low-density amorphous structure of InGaZnO₄ at 4.75 grams per cubic centimetre, O atom (bonded to 2 In and 1 Ga; 3.31 Å from the defect) at interstitial H (charge +1; as a hydroxyl; nearest metals Zn at 2.6 Å, Zn at 2.6 Å and In at 3.1 Å) / HSE06 on r2SCAN geometries (remark: such values missed their lab check; a learned potential made the glass) / ¹⁷O C_Q 4.45 MHz